Task: estimate the r2SCAN result for a near-interface Si dangling bond (three N neighbours) with an extra S, SiO2 on Si3N4 (6.8 Å into the amorphous Si3N4 from interface 1) (remark: one site in one model; the site was built around H, so may be tight; a lower structure may be missing; the passivant also bonds to other atoms; not checked against measurements).
Answer: passivation reaction energy (negative if exothermic) exchanging atoms with orthorhombic S8, Fermi level at mid-gap of amorphous Si3N4 0.22 eV and passivation energy by reaction with H2S and release of H2, negative if exothermic, Fermi level at midgap of amorphous Si3N4 0.50 eV